Calculated properties

Task: estimate the optB88-vdW//rev-vdW-DF2 result for WBr5 adsorbed on Si-terminated tetragonal WSi2(112) precovered with 4.8 CH3 per nm² (1.24 nm² cell) (remark: the same calculation in rev-vdW-DF2 missed its lab check on clean surfaces; the surface itself rearranges; the layer rearranges into a higher form than its reference, and a lower one may exist).
Answer: adsorption energy (negative if bound) -0.77 eV and change in adsorption energy from the clean surface (positive if weaker) 2.62 eV

Task: estimate the transition-state theory on rev-vdW-DF2//r2SCAN+rVV10 result for the reaction (O)2InMe* + H2O → (O)2In(OH)* + CH4 (co-reactant's ligand exchange; following O-H* + InMe3 → O-InMe2* + CH4 and then O-H* + O-InMe2* → (O)2InMe* + CH4; the grafted In is bonded to three O of the surface) on hydroxylated In2O3 (bixbyite) (111), 3.4 bridging OH/nm^2 (1.78 nm² cell) (remark: r2SCAN+rVV10 missed its lab check on barriers; the barrier may be largely the molecule's release from another site).
Answer: log10 of the rate of crossing the barrier in s⁻¹ (from the gas at 1 Torr, per free site, 100 °C) -10.5, log10 of the rate of crossing the barrier in s⁻¹ (from the gas at 1 Torr, per free site, 200 °C) -7.8, log10 of the rate of crossing the barrier in s⁻¹ (from the gas at 1 Torr, per free site, 300 °C) -6.1, log10 of the rate of crossing the barrier in s⁻¹ (from the gas at 1 Torr, per free site, 400 °C) -4.8, log10 of the rate constant of crossing the barrier in s⁻¹ (from the adsorbed state, 100 °C) -8.5 and log10 of the rate constant of crossing the barrier in s⁻¹ (from the adsorbed state, 200 °C) -3.8

Task: estimate the LAK on r2SCAN geometries result for an O atom (bonded to 2 Ga; to 3 Ga without the defect; 2.69 Å from the defect) at an O vacancy holding two H (charge 0; as two H on metals; the missing O was bonded to 3 Ga; nearest metals Ga at 1.9 Å, Ga at 2.3 Å, Ga at 2.7 Å, Ga at 3.0 Å and Ga at 3.3 Å) in amorphous In-Ga oxide (In:Ga = 1:2) (remark: such values missed their lab check; a learned potential made the glass; includes a lasting rearrangement of the glass; the sign means little, as η is near 1).
Answer: quadrupole coupling C_Q of ¹⁷O 3.90 MHz

Q: What does LAK on r2SCAN geometries give for a Zn atom (bonded to 5 O at 1.96 to 2.17 Å) in amorphous indium gallium zinc oxide with an atomic ratio of In:Ga:Zn = 1:2:1 (defect-free, quenched sample 8) (remark: such values missed their lab check; a learned potential made the glass)?
A: The quadrupole coupling C_Q of ⁶⁷Zn is -17.8 MHz.

Task: estimate the DFT-r2SCAN result for Ca migration by the vacancy mechanism in PtAl2 (Fm-3m) (on Al's site, paired with a vacancy of Al, rich limits set by the pure elements or spontaneous vacancies, ignoring other compounds) (remark: this method missed its lab check; diffusion in real samples may be far faster).
Answer: activation energy of diffusion with equilibrium vacancies (Pt-rich) 1.39 eV and activation energy of diffusion with equilibrium vacancies (Al-rich) 2.84 eV

Task: estimate the r2SCAN+rVV10 with HSE06 band edges result for P on Ga's site in GaAlSb2 (P-4m2) (an ordered alloy).
Answer: lowest stable charge 0.00 e

Q: What does collision-limit rate theory on CCSD(T)//ωB97X-D3(BJ) give for the gas-phase formation of ScH3 and BH2Br from ScH2Br and BH3 via ligand exchange (remark: not checked against measurements; no saddle was found, and the real rate may be far lower; the pair may be trapped as a complex)?
A: The log10 of an upper bound on the rate constant in cm³ molecule⁻¹ s⁻¹ (100 °C, high-pressure limit) is -30.1, the log10 of an upper bound on the rate constant in cm³ molecule⁻¹ s⁻¹ (200 °C, high-pressure limit) is -25.7, the log10 of an upper bound on the rate constant in cm³ molecule⁻¹ s⁻¹ (300 °C, high-pressure limit) is -22.8 and the log10 of an upper bound on the rate constant in cm³ molecule⁻¹ s⁻¹ (400 °C, high-pressure limit) is -20.8.

Q: What does r2SCAN+rVV10 give for the reaction 1/2 N2(g) → N(surface) on NiAl(110) surface carrying 4.3 adsorbed nitrogen atoms per nm², with no adsorbates beforehand (0.92 nm² cell) (remark: this method missed its lab check; a rebuilt layer, which a real surface needn't reach)?
A: The mean reaction energy (from zero up to this coverage) is -0.37 eV and the mean reaction energy (from 1.1 per nm² up to this coverage) is -0.32 eV.

Task: estimate the DFT-r2SCAN result for Mo5Si3 (I4/mcm) (W5Si3-type structure, in shear on (110) along [001], other stresses relaxed).
Answer: volume change (at 21% shear strain) 1.9 %, volume change (at 24.5% shear strain) 2.6 %, volume change (at 26.3% shear strain) 3.0 %, volume change (at 28% shear strain) 3.4 % and volume change (at 28.9% shear strain) 3.6 %

Q: What does rev-vdW-DF2 give for an ordered monolayer of the phosphonic acid C6H2F5O3P (R-PO(OH)2 → RPO3H* + ½ H2, R = pentafluorophenyl) on clean aluminum (111) surface (4.15 molecules per nm², 2 per cell)?
A: The mean number of bonds to the surface is 2 per molecule and the mean bond length from the molecule's O to the surface's Al is 1.96 Å.

Q: What does LAK on r2SCAN geometries give for an H atom (neighbours Ga at 1.80 Å (which has 4 O), In at 1.97 Å (4 O), In at 2.41 Å (5 O); nearest O at 2.43 and 2.58 Å) at an O vacancy holding one H (charge -1; as H on metal; the missing O was bonded to 2 In and 1 Ga; nearest metals Ga at 1.9 Å, In at 2.2 Å, In at 2.3 Å, In at 3.0 Å and In at 3.6 Å) in indium gallium oxide (amorphous, 2 In per 1 Ga) (remark: such values missed their lab check, which had only other elements; a learned potential made the glass; it may ionize in a larger cell; metals trap two of the electrons, and in HSE06 such forms are almost never as stable as charge +1; includes a lasting rearrangement of the glass)?
A: The quadrupole coupling C_Q of ²H is 0.036 MHz and the field-gradient asymmetry η is 0.85.

Task: estimate the PBEsol ΔSCF on r2SCAN geometries result for the Nb–vacancy complex (Nb_Zr–V_Zr) in baddeleyite (ZrO2) (charge -3, atom: O with 1 Nb at 1.86 Å and 1 Zr at 2.03 Å, 1.9 Å from the defect) (remark: such values missed their lab check).
Answer: core-level O 1s binding-energy shift (relative to the same site in the perfect crystal) -0.63 eV and core-level O 1s binding-energy shift (relative to the mean over O's sites in the perfect crystal) -0.86 eV

Q: What does DFT-r2SCAN give for an In atom (bonded to 6 O; 2.65 Å from the defect) at interstitial H (charge +1; as a hydroxyl; nearest metals Ga at 2.5 Å, In at 2.7 Å, In at 2.7 Å, Ga at 2.8 Å and In at 3.1 Å) in indium gallium oxide (amorphous, 1 In per 1 Ga) (remark: such values missed their lab check, which had only other elements; a learned potential made the glass)?
A: The quadrupole coupling C_Q of ¹¹⁵In is 201 MHz and the field-gradient asymmetry η is 0.79.

Task: estimate the PBEsol on r2SCAN geometries result for K diffusing by the vacancy mechanism in RhAl (Pm-3m) (on Al's site, paired with a vacancy of Al, rich limits set by the pure elements or spontaneous vacancies, ignoring other compounds) (remark: the same calculation in r2SCAN missed its lab check; an upper bound; diffusion in real samples may be far faster).
Answer: activation energy of diffusion with equilibrium vacancies (Rh-rich) 2.06 eV and activation energy of diffusion with equilibrium vacancies (Al-rich) 4.00 eV

Task: estimate the HSE06-D3(BJ) on r2SCAN+rVV10 geometries result for a bilayer of GaSe-type Ga2SSe (S-Ga-Ga-Se from the bottom) on SnS2 midway between AbC AccA and AbC BaaB stacking (sites lettered from the bottom, anions in capitals, strained to a common lattice) (remark: not checked against measurements; sensitive to the layer spacing, which this method didn't relax).
Answer: energy relative to AbC AccA stacking 21.83 meV per unit cell

Task: estimate the PBEsol ΔSCF on HSE06 geometries result for an added Cl atom (bonded to 1 Zn at 2.38 Å, 1 Ga at 2.39 Å and 1 In at 2.49 Å; 3.3 Å into the amorphous InGaZnO4 from the interface) at an O vacancy with added Cl (charge +1; 3.3 Å into the amorphous InGaZnO4 from the interface) in a stack of amorphous SiO2 on an amorphous InGaZnO4 substrate (remark: atoms' shifts narrowly missed their lab check; one small model of the interface; includes a wider rearrangement of the stack).
Answer: core-level Cl 2p3/2 binding energy (from the valence band maximum of amorphous InGaZnO4, calibrated to one measured line) 198.04 eV

Task: estimate the RPBE on r2SCAN geometries result for Ir diffusing by the vacancy mechanism in TaN (P-62m) (on Ta's site, paired with a vacancy of Ta) (remark: the same calculation in r2SCAN missed its lab check; may not be converged with the cell's size).
Answer: activation energy of diffusion at a fixed vacancy concentration 3.13 eV

Q: What does a collision-limit estimate on ωB97M(2)//PBE0-D3(BJ) give for the gas-phase reaction Re(SiH3)(CO)5 → Re(CO)5 + SiH3 (remark: not checked against measurements)?
A: The log10 of an upper bound on the high-pressure rate constant in s⁻¹ (200 °C) is -15.1, the log10 of an upper bound on the high-pressure rate constant in s⁻¹ (300 °C) is -9.3 and the log10 of an upper bound on the high-pressure rate constant in s⁻¹ (400 °C) is -5.2.

Q: What does r2SCAN on HSE06 geometries give for the Ca–Zr complex (Ca_Y–Zr_Y) in bixbyite Y2O3 (charge +1, spin 1/2, on the Y site with 6 O at a mean 2.28 Å and the Y site with 6 O at a mean 2.28 Å, about C1 symmetry, nucleus: O with 3 Y at 2.24 to 2.29 Å and 1 Ca at 2.35 Å, 2.95 Å from the atom with the most spin)?
A: The quadrupole coupling eQVzz/h of ¹⁷O is 0.98 MHz and the net spin on the atom (in its Voronoi cell) is 0.039 electrons.

Task: estimate the DFT-r2SCAN result for heavily cadmium-doped GaP (F-43m, 1.5×10²¹ dopant atoms/cm³ on 6.25% of the gallium sites) (periodic array of neutral dopants, at the undoped r2SCAN lattice, no spin-orbit coupling) (remark: not checked against measurements).
Answer: Fermi level below the valence band edge 0.288 eV and Fermi level below the conduction band edge 2.072 eV

Q: What does DFT-HSE06 give for the Mg–vacancy pair (Mg_C–V_C) in diamond (C) (net spin 1 μB at charge +1 and 0 μB at charge 0) (remark: the spin is unsure; may be a broken-symmetry spin state)?
A: The transition level above valence band (+1/0) is 0.37 eV and the transition level below conduction band (+1/0) is 4.93 eV.

Q: What does DFT-HSE06 give for an O vacancy with added N near the interface of amorphous SiO2 on β-Ga2O3(-201) (1.0 Å into the β-Ga2O3 from interface 1) (remark: one site in one model)?
A: The net spin moment (charge state +4) is 1 μB, the length of the N atom's shortest bond, to O (charge state +4) is 1.125 Å, the intrinsic atomic orbital (IAO) charge of the N atom (charge state +4) is 0.15 e and the largest Hirshfeld spin of one atom, on N (charge state +4) is 0.47 μB.

Task: estimate the ωB97M-V/SMD//B3LYP-D4 result for H2O2-mediated Ga–O bond scission in the Ga2O3 model cluster GaCl2(H2O)-OGa(OH)2(H2O) in water without cleavage of the etchant's O–O bond (3 further explicit waters, etchant at 1 mol/L, a path on which the metal first binds the new group) (remark: this method missed its lab check; the change with temperature is unreliable; the metal has fewer neighbors than in many solids, so may react far more easily than its film; the metal may hold too few waters; ωB97M-V's barriers on metals are below measured ones; forms with a further bridge, which can be much lower, were left out).
Answer: Gibbs energy barrier at 80 °C (largest rise from the reactants or any minimum reached first) 42.0 kJ/mol and log10 of the Eyring rate per bond in s⁻¹ (80 °C, 1 mol/L of etchant) 6.7

Q: What does r2SCAN+rVV10 give for a short-circuited metal-insulator-metal stack of Ru(0001), tetragonal P42/nmc ZrO2(100) and Ru(0001) (8 cation planes thick, clamped to the polar phase's lattice, pseudocubic indices, fourfold axis in the plane along the polar phase's long axis, hcp Ru strained to fit the film, abrupt single-domain model, at the narrower of its two interfaces) (remark: not checked against measurements; the electrode is strained by up to 5.5%; the film's middle turned polar; the film reconstructed here)?
A: The distance from the film's outermost cations to the electrode's first plane is 2.81 Å, the buckling of the electrode's first plane is 0.16 Å, the Bader charge of the nearer half of the electrode is 0.16 e/nm², the mean Bader charge of the film's outermost O is -1.19 e and the greatest height of the film's O beyond its outermost cations is 1.16 Å.

Task: estimate the r2SCAN on HSE06 geometries result for the Ba–Ta complex (Ba_Hf–Ta_Hf) in m-HfO2 (charge 0, spin 1/2, about C1 symmetry, nucleus: Hf with 7 O at 1.97 to 2.45 Å, 2.27 Å from the atom with the most spin) (remark: this charge is never the stable one; the isotropic part lacks core polarization).
Answer: isotropic ¹⁷⁷Hf hyperfine coupling a -19.8 MHz and axial ¹⁷⁷Hf hyperfine coupling b (A∥ = a + 2b) -0.54 MHz

Q: What does r2SCAN+rVV10 give for the etch step SOCl2(g) → Cl (on 1 Ga) + SOCl (on 1 As) (SOCl2 breaking its S-Cl bond) on pristine GaAs(110) (1.35 nm² cell) (remark: charges from the smooth valence density)?
A: The Bader charge of the reacting Ga atom at the transition state is 0.66 e, the Bader charge of the reacting As atom at the transition state is -0.60 e, the Bader charge of the reacting S atom at the transition state is 1.55 e and the Bader charge of the reacting Cl atom at the transition state is -0.37 e.

Q: What does PBEsol ΔSCF on r2SCAN+rVV10 geometries give for an F atom (bonded to Si of the surface) of reacted hexafluorobutadiene (split into C5H3F5 (with CH3 from the slab, with no bond to the surface) and F (on Si)) on amorphous SiO2 with 4.1 Si-CH3 per nm² (coverage 0.69 per nm²) (remark: not checked against measurements; one small patch, and a learned potential made the glass; other products may be lower)?
A: The core-level F 1s binding-energy shift (relative to F bonded to C in gaseous C4F6, F-C 1.35 Å) is -1.43 eV.

Task: estimate the rev-vdW-DF2 on r2SCAN+rVV10 geometries result for one triplet O2 molecule in a-GeS2 (at one cell's bottleneck, centred 2.62 Å from the nearest atom of the undisturbed glass, closest contact O to S 2.84 Å) (remark: not checked against measurements; a learned potential made the glass; the search can miss sites where the gas takes an electron or reacts; the top is approximate, as no saddle converged).
Answer: barrier to permeation (highest point of the easiest path through the glass, relative to the free gas) 0.28 eV and barrier to diffusion (highest point of the easiest path through the glass, relative to the lowest site) 0.50 eV

Task: estimate the r2SCAN+rVV10 result for a bilayer of WSiGeN4 (N-Ge-N-W-N-Si-N from the bottom) on WSi2N4 with its upper layer shifted 7/12 of the cell's long diagonal from AbBcBbA AbBcBbA stacking (sites lettered from the bottom, anions in capitals, strained to a common lattice, AbBcBbA BcCaCcB is at 1/3) (remark: not checked against measurements).
Answer: energy relative to AbBcBbA BcCaCcB stacking 11.23 meV per unit cell, interlayer spacing between the facing atomic planes 2.990 Å and electrostatic potential step (vacuum above minus below) 491.8 mV

Task: estimate the r2SCAN+rVV10 result for the reaction Sn(C2H5)2* + 2 F* → Sn vacancy + SnF2(C2H5)2(g) at a top Sn atom (originally bonded to 5 O and 1 F) on fluorinated (110) face of rutile-phase SnO2 carrying 9.3 fluorine atoms per square nanometer (1.29 nm² cell) (remark: not checked against measurements; a state may be metastable; sensitive to the slab's thickness).
Answer: desorption energy of the etch product 3.11 eV

Task: estimate the optB88-vdW//rev-vdW-DF2 result for MoCl5 adsorbed on the Mo(321) surface precovered with 7.2 × 10^14 CH3/cm² (1.11 nm² cell) (remark: the same calculation in rev-vdW-DF2 missed its lab check on clean surfaces; the layer rearranges into a higher form than its reference, and a lower one may exist; the search may have missed a lower arrangement of the layer).
Answer: adsorption energy (negative if bound) -2.52 eV

Q: What does ωB97M-V/SMD//B3LYP-D4 give for the aqueous cleavage of the Al-N bond of Al(NH2)2(NH3)-NHAl(NH2)2(NH3) (a cluster model of AlN) by HF with H3O⁺ (3 further explicit waters, etchant at 1 mol/L, its parts already together, a path on which the metal first binds the new group) (remark: this method missed its lab check; the metal has fewer neighbors than in many solids, so may react far more easily than its film; the metal may hold too few waters; ωB97M-V's barriers on metals are below measured ones; forms with a further bridge, which can be much lower, were left out)?
A: The gas-phase electronic part of the Gibbs energy barrier at 25 °C is 55.2 kJ/mol, the continuum solvation part of the Gibbs energy barrier at 25 °C is 24.8 kJ/mol, the zero-point part of the Gibbs energy barrier at 25 °C is -7.8 kJ/mol, the thermal enthalpy part of the Gibbs energy barrier at 25 °C is 0.0 kJ/mol and the entropic (-TΔS) part of the Gibbs energy barrier at 25 °C is 0.9 kJ/mol.